Simulation summary

Crystal & Symmetry & Case & Functional & Result \\
\hline
Y2MgZn23 & Cm & - & r2SCAN & density of electronic states g(E) within roughly 0.4 eV on either side of the Fermi level 0.212 states/eV per atom \\
TiVS4 & I41md & - & r2SCAN & V/N 18.5 Å³ per atom \\
Ti$_{5}$Ge$_{3}$ & P6$_{3}$/mcm, no. 193 & Fe replacing Ge (Fe$_{Ge}$), 1-in-12 replacement & PBEsol & density of electronic states g(E) within roughly 0.4 eV on either side of the Fermi level 0.824 states/eV per atom \\
Mg2TiSiN4 & Pmn21 & As substituting for N (site 1 of 3), 1 in 16 & MACE-MPA-0 (machine-learned potential) & energy of substitution 3.88 eV \\